{"compound": "the gas-phase dissociative ionization e⁻ + BMe2Br → BMeBr⁺ + CH3 + 2 e⁻", "method": "PBE0-D3(BJ)//ωB97X-D3(BJ)", "remark": "not checked against measurements", "Eth (thermochemical, 0 K) [eV]": 11.05}
{"compound": "gaseous OsMe3", "system": "name: trimethylosmium", "method": "ωB97M-V//ωB97X-D3(BJ)", "Os 5d character of the excess-electron orbital in the relaxed anion [%]": 73, "Os 6s character of the excess-electron orbital in the relaxed anion [%]": 19, "proportion of the additional electron's orbital in the relaxed negative ion not described by the free atoms' occupied shells [%]": 4, "rms radius of the anion orbital holding the extra electron after geometry relaxation [Å]": 1.6}
{"compound": "amorphous InGaZnO4", "system": "O atom (of a hydroxyl; neighbours Zn at 2.10 Å (which has 5 O), In at 2.12 Å (6 O), In at 2.25 Å (6 O); H at 0.975 Å; 0.98 Å from the defect) at interstitial H (charge -1; as a hydroxyl; nearest metals Zn at 2.1 Å, Ga at 2.4 Å, In at 2.5 Å, Zn at 2.6 Å and Zn at 2.7 Å)", "method": "LAK ΔSCF on r2SCAN geometries", "remark": "a learned potential made the glass; metals trap two of the electrons, and in HSE06 such forms are almost never as stable as charge +1; includes a lasting rearrangement of the glass; without the cell's charged background, about 0.2 eV higher per unit of positive charge", "ΔEB(O 1s) with respect to the pristine-film O average [eV]": 1.55}
{"compound": "Si dangling bond (backed by two O and one Ge) near the interface of SiO2 on Ge(001)", "system": "1.1 Å into the amorphous SiO2 from interface 2, total charge +1, reaction: Si-H + H on an anion → bare Si + H2", "method": "r2SCAN + transition-state theory with a kT/h prefactor", "remark": "one path at one site in one model; the bonds that change differ from those named; the same calculation in HSE06 missed its lab check", "log10 of the reverse-reaction rate per second with zero-point vibrational energy correction, 125 °C": -3.1, "log10 of the reverse-reaction rate per second with zero-point vibrational energy correction, 400 °C": 3.7}
{"compound": "bare Al(111) slab", "system": "surface Al atom (bonded to 9 Al, and to Ga of the adsorbate; 0.1 Å above the adsorbate-free surface's top heavy atom; one of 2 alike) beside reacted GaMe3 (split into C2H6Ga (on Al) and CH3 (on Al)), θ = 0.91 nm⁻²", "method": "PBEsol ΔSCF on r2SCAN+rVV10 geometries", "remark": "its lab check passed, but had no case like this; other products may be lower", "Al 2p3/2 core-electron binding energy (CEBE) from EF on a scale anchored to one measured line [eV]": 72.56, "Al 2p3/2 BE shift from the substrate signal [eV]": -0.08}
{"compound": "amorphous Si3N4 with 4.3 NH2 and 4.3 NH per nm²", "system": "Cl atom (bonded to Si) of intact adsorbed SiH2Cl2, coverage 0.86 per nm²", "method": "r2SCAN ΔSCF on r2SCAN+rVV10 geometries", "remark": "its lab check passed, but had no case like this; one small patch, and a learned potential made the glass; the surface is metastable, as it has a lower form", "Cl 2p3/2 core-level binding energy (CLBE, from the surface's pre-adsorption vacuum level, aligned to one measured peak) [eV]": 203.76}
{"compound": "amorphous SiOCN network in which 11% of the atoms are hydrogen (simulation cell Si40O40N18C10H14)", "system": "reaction Si-C + H2 → Si-H + H-C of one molecule with one Si-C bond, at one 1.83 Å bond picked as typical, with the attacked Si bonded to 1 O, 1 N and 2 C, and the leaving C to 4 Si at angles of 105°, 107° and 117° to the bond", "method": "r2SCAN+rVV10", "remark": "not checked against measurements; the glass is a bond-switching model", "relative energy ΔE of the reactant complex (free gas + empty glass = 0) [eV]": -0.14}
{"compound": "Hf-O bond breaking by HCl(aq) in HfO2 modeled as a Hf(OH)2F-OHf(OH)3 cluster", "system": "microsolvated by 3 additional H2O, c(preassociated etchant) = 1 mol/L, entering ligand first adds to the metal center", "method": "r2SCAN-D4/SMD//B3LYP-D4", "remark": "this method missed its lab check; the metal has fewer neighbors than in many solids, so may react far more easily than its film; the metal may hold too few waters; ωB97M-V's barriers on metals are below measured ones; forms with a further bridge, which can be much lower, were left out", "Gibbs free energy of activation ΔG‡ at 25 °C for the greatest climb from the reactants or any previously reached minimum [kJ/mol]": 51.0, "lg(k/s⁻¹) per bond from Eyring theory at 25 °C and c(preassociated etchant) = 1 mol/L": 3.9}